Computed values

According to r2SCAN+U+rVV10, CuMn₂Br₆ (space group Ibam, no. 72) has a ⟨q_Bader⟩(Cu) of 0.79 e, a ⟨q_Bader⟩(Mn) of 1.31 e and a ⟨q_Bader⟩(Br) of -0.57 e.
According to r2SCAN meta-GGA, Ba2CdNpO6 (space group P21/c) has a minimum neptunium–oxygen bond distance d_min of 2.06 Å, a minimum cadmium–oxygen bond distance d_min of 2.29 Å and a minimum barium–oxygen bond distance d_min of 2.71 Å.
At the r2SCAN meta-GGA level, Na₂Mg₃Cl₈ (space group R3̄m, no. 166) shows a 3p-projected electron count per Cl site in the occupied bands of 5.8 and a mean energy of the filled chlorine 3p states measured from the valence band edge of -1.30 eV.
According to r2SCAN+U, Mg14MnCrO16 (space group Pmmm) has an absolute value of eQV_zz/h at the chromium nucleus of 31.1 MHz and a maximum chromium nuclear quadrupole resonance (NQR) frequency of 17.7 MHz.
According to r2SCAN meta-GGA, BaCu₂Al (space group P6₃/mmc, no. 194) has a minimum copper–aluminum bond distance d_min of 2.50 Å and a minimum barium–copper bond distance d_min of 3.18 Å.
At the r2SCAN meta-GGA level, the 99Ru Mössbauer spectrum of MoCo2Ru (space group Pmm2) shows an isomer shift (IS) at the Ru site relative to Ru metal of 0.01 mm/s, a quadrupole coupling eQV_zz at the Ru site of 0.07 mm/s, a zz component of the Ru electric-field-gradient tensor in its principal axis system of 0.94 ×10²¹ V/m² and a η of the EFG at Ru of 0.99.
At the r2SCAN meta-GGA level, YPd₂Sb₂ (space group P4/nmm, no. 129) shows a R(450 nm) of 46 %, a R(550 nm) of 53 %, a R(633 nm) of 55 % and a R(650 nm) of 55 %.
According to r2SCAN+rVV10, SrPbTe₂ (space group P4/mmm, no. 123) has a first-order pressure coefficient of the electronic gap of -33.1 meV/GPa, a calculated derivative of the band gap with respect to ln V of 1.34 eV, a calculated rate of change of the minimum vertical gap with the natural logarithm of volume of 1.34 eV and a hydrostatic bulk modulus of 40.5 GPa.
At the r2SCAN+rVV10 level, CsPBr₃ (space group P1̄, no. 2) shows an effective mass of electrons at an angle of 17° to the crystallographic b axis of 0.76 m0, an effective mass mn* for electrons 23° away from [101] of 1.2 m0 and an effective mass mn* for electrons 14° away from [111̄] of 2.1 m0.
According to r2SCAN meta-GGA, Sc₂ZrPdO (space group P4/mmm, no. 123) has a λ_dip (reflectance) of 630 nm and a reflectance at the dip of 46 %.
At the r2SCAN meta-GGA level, Mg5ZnIn8 (space group I-4) shows an electronic DOS at the Fermi energy of 0.41 per eV per atom.
At the r2SCAN+rVV10 level, SrLaAgTe3 (space group Pnma) shows an avg. Bader vol. (Ag) of 22.6 Å³, an avg. Bader vol. (Sr) of 20.6 Å³, an avg. Bader vol. (La) of 23.8 Å³ and an avg. Bader vol. (Te) of 41.0 Å³.
At the r2SCAN+rVV10 level, Ba3Pd2Bi4 (space group C2/m) shows a CIELAB lightness L* of 72, a redness (a*) of -1, a yellowness (b*) of 2 and a C* (CIELAB color) of 2.
According to r2SCAN meta-GGA, Na₂MgZn₂Se₄ (space group C2/m, no. 12) has a 3d-projected electron count per Zn site in the occupied bands of 10, a mean energy of the filled zinc 3d states measured from the valence band edge of -6.78 eV, a 4p-projected electron count per Se site in the occupied bands of 5.3 and a mean energy of the filled selenium 4p states measured from the valence band edge of -2.22 eV.
At the r2SCAN meta-GGA level, MoCrB₂ (space group Amm2, no. 38) shows a closest B–B contact distance of 1.81 Å, a minimum chromium–boron bond distance d_min of 2.25 Å and a minimum molybdenum–boron bond distance d_min of 2.27 Å.
At the r2SCAN+U level, BaYbFe₄O₇ (space group P2₁, no. 4) shows an E_f of -2.16 eV atom⁻¹.